{"formula": "V7Si", "sg": "I4/mmm", "xc": "PBEsol", "bulk modulus [GPa]": 199}
{"formula": "Ba2BiAs5", "sg": "Cm", "xc": "MACE-MPA-0 (machine-learned potential)", "bulk modulus [GPa]": 32}
{"formula": "rhombohedral ZnCu₂RuY₄", "sg": "R3̄m", "xc": "MACE-MPA-0 (machine-learned potential)", "bulk modulus [GPa]": 73}
{"formula": "tetragonal Mo₃WTa", "sg": "I4mm", "xc": "PBEsol", "bulk modulus [GPa]": 276}